First-principles data

| Crystal | Symmetry | System | Functional | Remark | Result |
|---|---|---|---|---|---|
| diamond cubic elemental silicon | - | complex of a substitutional Sb atom and a substitutional Au atom (SbSi–AuSi), μ<sub>tot</sub>(q = 0) = 2 μB, μ<sub>tot</sub>(q = -1) = 1 μB | HISS | the spin is unsure; such values missed their lab check | reorganization energy in charge state 0, from the optimized geometry of charge state -1 0.18 eV; Huang–Rhys factor in charge state 0, starting from the geometry of charge state -1 12; effective harmonic phonon energy of the q = 0 potential energy curve in the 0/-1 configuration coordinate diagram 15 meV; reorganization energy in charge state -1, from the optimized geometry of charge state 0 0.16 eV; Huang–Rhys factor in charge state -1, starting from the geometry of charge state 0 12; effective harmonic phonon energy of the q = -1 potential energy curve in the 0/-1 configuration coordinate diagram 14 meV |
| monoclinic hafnium dioxide | - | Lu dopant on a Hf site (LuHf), μ<sub>tot</sub>(q = +1) = 2 μB, μ<sub>tot</sub>(q = 0) = 1 μB | HSE06 | the same atoms are lower as another defect; from an extrapolated curve; such values missed their lab check | reorganization energy in charge state +1, from the optimized geometry of charge state 0 0.93 eV; Huang–Rhys factor in charge state +1, starting from the geometry of charge state 0 29 |
| zinc-blende GaP | F-43m | O on P's site next to Zn on Ga's site, net spin 1 μB at charge -1 and 0 μB at charge -2 | r²SCAN | one charge is never the lowest (negative U); the pair isn't bound at some charges; such values missed their lab check | reorganization energy in charge state -1, from the optimized geometry of charge state -2 1.11 eV; reorganization energy in charge state -2, from the optimized geometry of charge state -1 0.37 eV |
| hexagonal gallium mononitride | - | Pb dopant on a Ga site (PbGa), μ<sub>tot</sub>(q = +1) = 0 μB, μ<sub>tot</sub>(q = 0) = 1 μB | r²SCAN | from an extrapolated curve; such values missed their lab check | reorganization energy in charge state 0, from the optimized geometry of charge state +1 0.54 eV; Huang–Rhys factor in charge state 0, starting from the geometry of charge state +1 8.9 |
| α-tin(II) oxide | #129 | Rh dopant on a Sn site (RhSn) | DD-RSH-CAM | an unsure finite-size correction; unreliable, as a larger cell changes the relaxation energy greatly; this method missed its lab check on levels | lattice reorganization energy λ (e⁻ capture, initial q = 0) 0.62 eV; mean phonon energy E<sub>ph</sub> for capture of an electron by the 0 charge state 57 meV |
| α-quartz silicon(IV) oxide | #154 | Be dopant on a Si site (BeSi), μ<sub>tot</sub>(q = 0) = 0 μB, μ<sub>tot</sub>(q = -1) = 1 μB | HSE06 | the spin is unsure; a lower electronic state was found; such values missed their lab check | reorganization energy in charge state 0, from the optimized geometry of charge state -1 2.06 eV; reorganization energy in charge state -1, from the optimized geometry of charge state 0 4.85 eV |
| InGaZnO<sub>4</sub> (indium gallium zinc oxide) | #10 | complex of a H interstitial and a vacant O site (H<sub>i</sub>–Va<sub>O</sub>), ordered-cation cell, O site, neighbours 1 Ga + 3 In, d<sub>avg</sub> = 2.15 Å, M = 0 μB (q = +3), M = 1 μB (q = +2), metastable at q = +2 | r²SCAN | one charge is never the lowest (negative U); the pair isn't bound at some charges; such values missed their lab check | reorganization energy in charge state +3, from the optimized geometry of charge state +2 0.78 eV; Huang–Rhys factor in charge state +3, starting from the geometry of charge state +2 30; effective harmonic phonon energy of the q = +3 potential energy curve in the +3/+2 configuration coordinate diagram 20 meV; effective harmonic phonon energy of the q = +2 potential energy curve in the +3/+2 configuration coordinate diagram 16 meV; spectral width of the emission at T = 0 K (h⁺ capture, initial q = +2) 0.41 eV |
| monoclinic ZrO2 | P21/c | Te on O's site, on the O site with 4 Zr neighbours at a mean 2.21 Å, net spin 1 μB at charge +5 and 0 μB at charge +4, in a metastable form at charge +4 | HSE06 | it has rearranged away from the named sites; one charge is never the lowest (negative U); an unsure charge correction; such values missed their lab check | reorganization energy in charge state +5, from the optimized geometry of charge state +4 0.89 eV; Huang–Rhys factor in charge state +5, starting from the geometry of charge state +4 30; effective harmonic phonon energy of the q = +5 potential energy curve in the +5/+4 configuration coordinate diagram 23 meV; reorganization energy in charge state +4, from the optimized geometry of charge state +5 0.91 eV; Huang–Rhys factor in charge state +4, starting from the geometry of charge state +5 30; effective harmonic phonon energy of the q = +4 potential energy curve in the +5/+4 configuration coordinate diagram 24 meV |
| beta-gallia | #12 | C interstitial (C<sub>i</sub>), net spin moment: 0 μB for charge 0, 1 μB for charge -1, metastable defect configuration for charge 0 | DD-r²SCAN | a lower electronic state was found; such values missed their lab check | reorganization energy in charge state 0, from the optimized geometry of charge state -1 1.90 eV |
| α-aluminium oxide | - | vacant O site (VO), μ<sub>tot</sub>(q = -1) = 1 μB, μ<sub>tot</sub>(q = -2) = 0 μB | HSE06 | one charge is never the lowest (negative U); such values missed their lab check | reorganization energy in charge state -1, from the optimized geometry of charge state -2 1.48 eV; Huang–Rhys factor in charge state -1, starting from the geometry of charge state -2 27; effective harmonic phonon energy of the q = -1 potential energy curve in the -1/-2 configuration coordinate diagram 46 meV; reorganization energy in charge state -2, from the optimized geometry of charge state -1 1.32 eV; Huang–Rhys factor in charge state -2, starting from the geometry of charge state -1 23; effective harmonic phonon energy of the q = -2 potential energy curve in the -1/-2 configuration coordinate diagram 47 meV |
| 4H-SiC | P63mc | Cd on Si's site, on the hexagonal site of Si, net spin 2 μB at charge 0 and 1 μB at charge -1 | DD-r²SCAN | such values missed their lab check | reorganization energy in charge state 0, from the optimized geometry of charge state -1 0.29 eV; Huang–Rhys factor in charge state 0, starting from the geometry of charge state -1 5.4; effective harmonic phonon energy of the q = 0 potential energy curve in the 0/-1 configuration coordinate diagram 44 meV; reorganization energy in charge state -1, from the optimized geometry of charge state 0 0.34 eV; Huang–Rhys factor in charge state -1, starting from the geometry of charge state 0 5.5; effective harmonic phonon energy of the q = -1 potential energy curve in the 0/-1 configuration coordinate diagram 54 meV |
| diamond-cubic germanium | #227 | complex of a vacancy and a substitutional N atom (VGe–NGe), μ<sub>tot</sub>(q = 0) = 1 μB, μ<sub>tot</sub>(q = -1) = 0 μB | HSE06 | the spin is unsure; depends on the cell's size; such values missed their lab check | reorganization energy in charge state 0, from the optimized geometry of charge state -1 0.11 eV; Huang–Rhys factor in charge state 0, starting from the geometry of charge state -1 9.6; effective harmonic phonon energy of the q = 0 potential energy curve in the 0/-1 configuration coordinate diagram 11 meV; reorganization energy in charge state -1, from the optimized geometry of charge state 0 0.16 eV; Huang–Rhys factor in charge state -1, starting from the geometry of charge state 0 13; effective harmonic phonon energy of the q = -1 potential energy curve in the 0/-1 configuration coordinate diagram 13 meV |
| wurtzite AlN | P63mc | C on N's site, net spin 1 μB at charge +4 and 0 μB at charge +3 | HISS | it has rearranged away from the named sites; one charge is never the lowest (negative U); an unsure charge correction; such values missed their lab check | reorganization energy in charge state +4, from the optimized geometry of charge state +3 1.47 eV; Huang–Rhys factor in charge state +4, starting from the geometry of charge state +3 29; effective harmonic phonon energy of the q = +4 potential energy curve in the +4/+3 configuration coordinate diagram 47 meV; reorganization energy in charge state +3, from the optimized geometry of charge state +4 1.35 eV; Huang–Rhys factor in charge state +3, starting from the geometry of charge state +4 31; effective harmonic phonon energy of the q = +3 potential energy curve in the +4/+3 configuration coordinate diagram 39 meV |
| beta-trisilicon tetranitride | #176 | Re dopant on a Si site (ReSi), μ<sub>tot</sub>(q = -2) = 1 μB, μ<sub>tot</sub>(q = -3) = 0 μB | r²SCAN | one charge is never the lowest (negative U); such values missed their lab check | reorganization energy in charge state -2, from the optimized geometry of charge state -3 0.82 eV; Huang–Rhys factor in charge state -2, starting from the geometry of charge state -3 20; effective harmonic phonon energy of the q = -2 potential energy curve in the -2/-3 configuration coordinate diagram 33 meV; reorganization energy in charge state -3, from the optimized geometry of charge state -2 0.82 eV; Huang–Rhys factor in charge state -3, starting from the geometry of charge state -2 20; effective harmonic phonon energy of the q = -3 potential energy curve in the -2/-3 configuration coordinate diagram 33 meV |